Calculations on the (100) surface of AgCu3 [P4/nmm] (8.2 Å film) with vdW-DF3-opt2 yield a calculated E_gap of 0.0 eV.